DFT results

YNi₂B₂ in C2/c by r²SCAN -> theoretical band-gap energy 0.00 eV
MgPdCuGe in F4̄3m by GGA-PBEsol -> theoretical band-gap energy 0.00 eV
KNa₄CuO₂Se in P4/mmm, uniaxial strain ∥ [001]: -3% by GGA-PBEsol -> theoretical band-gap energy 1.51 eV
Ru2AgGa4 in I4/mmm by HSE -> theoretical band-gap energy 0.00 eV
Zr₂CoSi₂ in C2/m, uniaxial strain ∥ [100]: -1% by GAM -> theoretical band-gap energy 0.00 eV
Ga3NP2 in Imm2, +0.8% biaxial strain in the (001) plane by HSE -> theoretical band-gap energy 1.22 eV
Y2PdCdAl4 in Amm2 by HSEsol -> theoretical band-gap energy 0.00 eV
Cd8S6SeTe in R3m by HSE -> theoretical band-gap energy 0.53 eV
CoGe₂ in Pnnm, cell parameters taken from IrGe₂ by HSE -> theoretical band-gap energy 0.00 eV; vs experiment: unstrained CoGe2 (phase not stated): band gap = 0 eV (metallic, no gap)
BeZnSeTe in R3m, uniaxial strain ∥ [11̄00]: +1.5% by TASK -> theoretical band-gap energy 2.65 eV
Ti₂WRu in Fm3̄m by LDA -> theoretical band-gap energy 0.00 eV
Na2LiInCl6 in R3 by HSE -> theoretical band-gap energy 5.36 eV
In₅Al in C2/m, cell parameters taken from In₅Sn by HSE -> theoretical band-gap energy 0.00 eV
Th2N2Se in P-3m1, +1% uniaxial strain along [1-100] by AK13 -> theoretical band-gap energy 2.38 eV
NbPdCu₄ in F4̄3m by HSE -> theoretical band-gap energy 0.00 eV
KRb₃H₄Po₄ in Imm2 by HSE (remark: doubtful) -> theoretical band-gap energy 0.42 eV
ZnCdGe₂P₃As in P1 by HSE -> theoretical band-gap energy 1.60 eV
Sc₃AlN₄ in I4/mmm, (001) biaxial strain, ε = -0.5% by vdW-DF-cx -> theoretical band-gap energy 0.31 eV
Mg₄CuAg₂ in R3̄m by r²SCAN -> theoretical band-gap energy 0.00 eV
HfTi₂S₆ in P3̄1m by HSE03+SOC -> theoretical band-gap energy 0.82 eV
Co₄CuAgAl₂ in Cmmm, (001) biaxial strain, ε = +3% by HISS -> theoretical band-gap energy 0.00 eV
In₂Al₂SbAs₃ in P4̄m2, uniaxial strain ∥ [001]: +1.5% by SCAN0 -> theoretical band-gap energy 1.82 eV
In3GaAlAs5 in Cm, at 4 GPa by HSE -> theoretical band-gap energy 1.25 eV
zinc-blende ZnTe, shear strain of +4.5% between the [110] and [001] directions by r²SCAN+D3(BJ) -> theoretical band-gap energy 1.78 eV; vs experiment: unstrained ZnTe (cubic, F-43m): band gap = 2.28 eV (300 K, direct)